Ga4Te2SeS in Pm was studied in MACE-MPA-0 (machine-learned potential), where its energy of formation equals -0.41 eV per atom.

Within DFT-PBEsol, BaPbTi2O6 in Fm-3m is found to have a Poisson's ratio (Hill average) of 0.257, a longitudinal speed of sound in a polycrystal of 6.734 km/s, a transverse speed of sound in a polycrystal of 3.852 km/s and an elastic Debye temperature of 552.2 K.

Al4YInN6 in Cm, monoclinic was studied in DFT-PBEsol, where its mean electron mass equals 0.26 electron masses.

Within DFT-HSE06, Zn2STe in P3m1, trigonal is found to have a computed band gap of 1.25 eV. In experiments on ZnS0.5Te0.5 (alloy), the band gap is 2.36 eV.

Within DFT-PBEsol, Mo3WN4 in P2/m, monoclinic (uniaxial [010] strain of -0.5%) is found to have a longest distance from W to its first shell of neighbours of 2.155 Å and a mean transverse strain of 0.128 %.

Within DFT-PBEsol, SnGeSTe in R3m, rhombohedral is found to have a lowest optical phonon at the zone centre (negative if imaginary) of 71.06 cm⁻¹.

Within GFN1-xTB (tight binding), ZrSSe in P3m1, trigonal (+2.4% [11-20] uniaxial strain, lateral dimensions fixed) (remark: doubtful: it relaxed to a cell whose proportions differ from the given one's by over 8%; without LO-TO splitting) is found to have a top optical phonon of 240 cm⁻¹.

Within DFT-PBE, Ni3Co3Fe2 in P-4m2, tetragonal is found to have a net moment of 1.53 μB per atom.

Within MACE-MPA-0+D3(BJ) (machine-learned potential), In2SeS in P-1, triclinic is found to have a bulk modulus of 43 GPa.

W2TeO9 in P-3m1, trigonal was studied in PET-OMAD-S (machine-learned potential), where its elastic constant C44 equals 204.5 GPa, its Poisson's ratio (Hill average) equals 0.264, its longitudinal speed of sound in a polycrystal equals 7.739 km/s, its transverse speed of sound in a polycrystal equals 4.380 km/s and its elastic Debye temperature equals 601.8 K.

InCaRbP2 in P-4m2, tetragonal was studied in DFT-PBEsol, where its volume equals 33.3 Å³ per atom.

Within LAK, Hf2Ti3C2N3 in Imm2, orthorhombic (remark: doubtful: it includes the strain energy of another functional's geometry) is found to have an energy of formation of -1.50 eV per atom.

Within DFT-r2SCAN, Al8CuRuMo2 in Pmm2, orthorhombic (+1% (001) biaxial strain) is found to have a volume of 18.0 Å³ per atom.

Within DFT-PBEsol, a sheet of TaSSe (+2% biaxial strain in its plane) is found to have a density of states within about 0.2 eV of the Fermi level of 0.808 states/eV per atom, an energy relative to the unstrained cell of 11.06 meV/atom and a mean in-plane stress, positive in tension of 2.788 N/m.

Within DFT-r2SCAN, PbAs2S4 in Pnma, orthorhombic is found to have a computed smallest direct gap of 1.075 eV.

wurtzite SiGe in P6_3mc, hexagonal (+2.4% biaxial strain in (10-10), no Poisson relaxation) was studied in PBE0, where its computed smallest direct gap equals 1.606 eV.

Within PET-OMAD-S (machine-learned potential), Ga7N6As in R3m is found to have a shear modulus (Hill average) of 58.86 GPa, a Young's modulus (Hill average) of 155.8 GPa, an elastic constant C11 of 236.7 GPa, an elastic constant C12 of 88.51 GPa, an elastic constant C13 of 106.0 GPa and an elastic constant C33 of 253.3 GPa.

Within DFT-PBE, NbS2 in I41/a is found to have a density of states within about 0.4 eV of the Fermi level of 0.370 states/eV per atom.

Ge4S2SeTe in Pm, monoclinic (+2% (001) biaxial strain) was studied in DFT-PBE, where its computed band gap equals 0.79 eV.

BaRbFe4As4 in Cmmm was studied in DFT (LDA) (remark: doubtful: it includes the strain energy of another functional's geometry), where its energy of formation equals -0.50 eV per atom.

HfW3O8 in P2/m, monoclinic was studied in WC, where its computed band gap equals 0.00 eV.

Within DFT-PBEsol, TaP in P-6m2 is found to have an energy of formation of -1.01 eV per atom.

Within DFT-PBEsol, kappa-AlFe3C is found to have a volume of 10.2 Å³ per atom.

WZr4Si5 in R-3m, rhombohedral (at 6 gigapascals) was studied in MACE-MPA-0 (machine-learned potential), where its volume equals 17.8 Å³ per atom.